First-principles data

Q: What does r²SCAN give for BaZn2Ga3 in P6/mmm, hexagonal?
A: The width of hyperbolic range is 0.00 eV and the mean interband ε2 from 800 to 2500 nm is 41.